DFT results

According to PBEsol, Zn substituting for Al in Ni2AlO4 (I41/amd) (1 in 4) has a DOS near E_F (about ±0.4 eV) of 0.487 states/eV per atom, a spin polarization ratio near the Fermi energy of 89.55 %, a net μ_spin per cell of 11 Bohr magnetons and a largest atomic spin magnetic moment of 1.082 Bohr magnetons.

According to PBEsol, Ga3La4Tl (Pmm2) has a theoretical band gap of 0.00 eV.

According to r2SCAN, beta-plumbic oxide has a cell length a of 4.991 angstrom and a c of 3.416 angstrom. In experiments on it, a = 4.93, c = 3.37 Å (rutile).

At the HSE06 level, Ag at the Pd position (Ag_Pd) (9-fold site) in Pd3S (Cmcm) (1 out of 24) shows a DOS near E_F (about ±0.4 eV) of 0.299 states/eV per atom.